Computed values

* wurtzite ZnO, C atom occupying an O lattice site, charge +1, spin 3/2, about C3v symmetry, nucleus: Zn with 4 O at 1.96 to 1.99 Å, 3.81 Å from the atom with the most spin, mean of 6 alike: r2SCAN on HSE06 geometries (remark: this charge is never the stable one; the isotropic part lacks core polarization) isotropic hyperfine coupling constant of ⁶⁷Zn -0.94 MHz, axial hyperfine parameter b(⁶⁷Zn) (where A∥ = a + 2b) 0.06 MHz